Calculated properties

Task: estimate the r2SCAN+rVV10 result for Mg2GeSiN4 (Pmn2_1).
Answer: theoretical Kane energy at the minimum direct band gap 0.00 eV

Q: What does r2SCAN+rVV10 give for pseudobrookite TiGa2O5?
A: The theoretical Kane energy at the minimum direct band gap is 0.00 eV.

Q: What does r2SCAN meta-GGA give for Ga2Te3 (Cc)?
A: The theoretical Kane energy at the minimum direct band gap is 0.18 eV.

Q: What does r2SCAN meta-GGA give for chalcopyrite-type CuPN2?
A: The theoretical Kane energy at the minimum direct band gap is 0.00 eV.

Q: What does r2SCAN meta-GGA give for orthorhombic ScLaO3?
A: The theoretical Kane energy at the minimum direct band gap is 0.40 eV.

Task: estimate the r2SCAN meta-GGA result for Sr2TmNbO6 (Imm2) (gap: G0W0, wavelength: 193, thickness: 500) (remark: 4f levels left out).
Answer: theoretical Kane energy at the minimum direct band gap 0.01 eV

Q: What does r2SCAN meta-GGA give for Cd3SrO4 (Cmmm) (gap: G0W0, wavelength: 589, thickness: 500)?
A: The theoretical Kane energy at the minimum direct band gap is 0.00 eV.

Task: estimate the r2SCAN meta-GGA result for zinc blende ZnTe.
Answer: theoretical Kane energy at the minimum direct band gap 15.00 eV

Q: What does r2SCAN meta-GGA give for Ga2SiTe (Pna2_1) (gap: HSE06, wavelength: 2000, thickness: 500)?
A: The theoretical Kane energy at the minimum direct band gap is 0.00 eV.

Task: estimate the r2SCAN meta-GGA result for TiBa2OF6 (Cc) (gap: own, wavelength: 589, thickness: 500).
Answer: theoretical Kane energy at the minimum direct band gap 0.02 eV

Task: estimate the r2SCAN+D4 result for α-GeSe (Pnma) (gap: HSE06, wavelength: 589, thickness: 500).
Answer: theoretical Kane energy at the minimum direct band gap 0.11 eV

Q: What does r2SCAN+rVV10 give for ZnCdGe2P4 (I-4) (gap: HSE06, wavelength: 589, thickness: 500)?
A: The theoretical Kane energy at the minimum direct band gap is 3.44 eV.

Task: estimate the r2SCAN+rVV10 result for ordered Mg0.2Zn0.8Te (I-4).
Answer: theoretical Kane energy at the minimum direct band gap 14.30 eV

Task: estimate the r2SCAN+rVV10 result for MgK2GeTe4 (I-42m).
Answer: theoretical Kane energy at the minimum direct band gap 0.00 eV

Q: What does r2SCAN meta-GGA give for GaScO3 (P6_3cm)?
A: The theoretical Kane energy at the minimum direct band gap is 0.00 eV.

Q: What does r2SCAN meta-GGA give for HfO2 (Pca21) (gap: G0W0, wavelength: 532, thickness: 500)?
A: The theoretical Kane energy at the minimum direct band gap is 0.01 eV.

Q: What does r2SCAN meta-GGA give for La2Sr2O5 (Cmce)?
A: The theoretical Kane energy at the minimum direct band gap is 0.11 eV.

Task: estimate the r2SCAN+U result for Ni4MgO8 (R-3m) (gap: HSE06, wavelength: 496, thickness: 200).
Answer: theoretical Kane energy at the minimum direct band gap 0.00 eV

Task: estimate the r2SCAN meta-GGA result for Ti2In2O7 (C2/m) (gap: HSE06, wavelength: 589, thickness: 500).
Answer: theoretical Kane energy at the minimum direct band gap 0.51 eV

Task: estimate the r2SCAN meta-GGA result for ZnSr2Ge2O7 (P-42_1m).
Answer: theoretical Kane energy at the minimum direct band gap 3.00 eV

Task: estimate the r2SCAN meta-GGA result for Al2Ga4O9 (P-3c1).
Answer: theoretical Kane energy at the minimum direct band gap 3.14 eV

Task: estimate the r2SCAN+U result for Ti2O3 (C2/c).
Answer: theoretical Kane energy at the minimum direct band gap 0.02 eV, theoretical blueshift of the optical absorption onset from the electronic band gap 0.10 eV, birefringence value (Δn) at λ = 589 nm 0.190 and index of refraction n for 589 nm light 2.33

Task: estimate the r2SCAN+rVV10 result for SnMgSb2 (I-42d) (gap: HSE06, wavelength: 589, thickness: 500).
Answer: theoretical Kane energy at the minimum direct band gap 3.86 eV

Task: estimate the r2SCAN+rVV10 result for Ag2HgSiSe2S2 (Pmn21).
Answer: theoretical Kane energy at the minimum direct band gap 0.00 eV

Task: estimate the r2SCAN meta-GGA result for In2GeTe (I-42d) (gap: HSE06, wavelength: 589, thickness: 500).
Answer: theoretical Kane energy at the minimum direct band gap 9.59 eV

Q: What does r2SCAN+rVV10 give for ordered In0.5Al0.5Sb (P-4m2)?
A: The theoretical Kane energy at the minimum direct band gap is 11.01 eV.

Task: estimate the r2SCAN+U result for V4MgCu3O14 (P1).
Answer: theoretical Kane energy at the minimum direct band gap 0.01 eV, theoretical blueshift of the optical absorption onset from the electronic band gap 0.26 eV, birefringence value (Δn) at λ = 589 nm 0.309 and index of refraction n for 589 nm light 2.41

Task: estimate the r2SCAN meta-GGA result for ordered Mg0.75Hg0.25S (P-43m).
Answer: theoretical Kane energy at the minimum direct band gap 8.13 eV

Task: estimate the r2SCAN meta-GGA result for In3CuSb2Te2 (P-4m2).
Answer: theoretical Kane energy at the minimum direct band gap 8.76 eV

Q: What does r2SCAN meta-GGA give for AlCdCuTe3 (Cc)?
A: The theoretical Kane energy at the minimum direct band gap is 2.05 eV.

Q: What does r2SCAN+U give for Ti2VO4 (C2/c)?
A: The theoretical Kane energy at the minimum direct band gap is 0.00 eV, the theoretical blueshift of the optical absorption onset from the electronic band gap is 0.16 eV, the birefringence value (Δn) at λ = 589 nm is 0.427 and the index of refraction n for 589 nm light is 2.51.

Task: estimate the r2SCAN meta-GGA result for CdCu2SiTe2S2 (Fmm2) (gap: HSE06, wavelength: 589, thickness: 500).
Answer: theoretical Kane energy at the minimum direct band gap 0.00 eV